formula, system, method, remark, result
uncovered (111) face of nickel, "band of the symmetric Ni-Cl stretch of Cl bonded to three Ni (mixed with the motion of the slab's own bonds; one mode per cell) at the reacting site after the step MoO2Cl2 → MoO2Cl* + Cl*, computational cell 0.8 nm² in area", r²SCAN+rVV10, not checked against measurements; the product may have lower forms, out-of-plane IR intensity per cell 1.0 km/mol
"indium zinc oxide (amorphous, 1 In per 2 Zn)", "Zn atom (bonded to 4 O; 3.91 Å from the defect) at an O vacancy holding two H (charge 0; as two H on metals; the missing O was bonded to 1 In and 3 Zn; nearest metals Zn at 1.9 Å, Zn at 2.0 Å, In at 2.1 Å, Zn at 2.7 Å and Zn at 2.9 Å)", HSE06 on r²SCAN geometries, such values missed their lab check; a learned potential made the glass, zinc-67 quadrupolar coupling C_Q 26.9 MHz
isolated TiO2(101) slab of 4 cation layers cleaved from bulk anatase (I41/amd), 2×1 cell of 39 Å² with 1 (O → 2 Cl) exchanges per face, r²SCAN+rVV10, not checked against measurements, average bond distance of surface chlorine coordinated by 1 cation 2.22 Å; average atoms-in-molecules (AIM) charge per surface Cl atom bonded to 1 cation -0.52 e; mean cation–Cl bond length for 2-coordinate Cl at the surface 2.47 Å; average q_Bader of surface Cl bound to 2 cations -0.58 e; mean cation–O bond length for 2-coordinate O at the surface 1.81 Å; average q_Bader of surface O bound to 2 cations -1.00 e
the reactant complex of the gas-phase protolysis Zr(NH2)F3 + NH3 → Zr(NH2)2F2 + HF, singlet, PBE0-D3(BJ)//ωB97X-D3(BJ), not checked against measurements, "H(298 K) − ΣH(free reactants, 298 K) -79.4 kJ/mol"